Computed values

scandium titanium nitride (ScTiN2) (#59) (+2% uniaxial strain along [010]) was studied in GGA-PBE, where its distance from scandium to the furthest atom in its first coordination sphere equals 2.240 angstrom and its average transverse strain equals -0.357 %.
Within GGA-PBEsol, yttrium scandium aluminum nitride (YSc2AlN4) (#5) (-1.5% biaxial strain in the (100) plane) is found to have a distance from scandium to the furthest atom in its first coordination sphere of 2.297 angstrom and a (100) out-of-plane strain of 0.706 %.
Within GGA-PBEsol, ordered Sc0.75Al0.25N (#12) (-0.8% biaxial strain in the (001) plane) is found to have a distance from scandium to the furthest atom in its first coordination sphere of 2.247 angstrom and a (001) out-of-plane strain of 0.497 %.
Within GGA-PBE, Sc3Ga2AlN6 (Cm) (-0.8% biaxial strain in the (100) plane) is found to have a distance from scandium to the furthest atom in its first coordination sphere of 2.117 angstrom and a (100) out-of-plane strain of 0.710 %.
Within GGA-PBEsol, Au2Sc2O3Se3 (#5) (+1% uniaxial strain along [100]) is found to have a distance from scandium to the furthest atom in its first coordination sphere of 1.948 angstrom and an average transverse strain of -0.507 %.
scandium lead tantalum oxide (ScPb2TaO6) (#38) (+2.4% biaxial strain in the (010) plane) was studied in GGA-PBEsol, where its distance from scandium to the furthest atom in its first coordination sphere equals 2.198 angstrom and its (010) out-of-plane strain equals -1.518 %.
ordered Y3Sc0.5In0.5N4 (#12) (+1% biaxial strain in the (001) plane) was studied in GGA-PBEsol, where its distance from scandium to the furthest atom in its first coordination sphere equals 2.336 angstrom and its (001) out-of-plane strain equals -0.563 %.
scandium sesquiselenide (#62) (+1% biaxial strain in the (100) plane) was studied in r²SCAN, where its distance from scandium to the furthest atom in its first coordination sphere equals 2.847 angstrom and its (100) out-of-plane strain equals -0.756 %.
ordered Sc0.5In0.25Al0.25N (#10) (+1.5% uniaxial strain along [001]) was studied in GGA-PBE, where its distance from scandium to the furthest atom in its first coordination sphere equals 2.340 angstrom and its average transverse strain equals -0.331 %.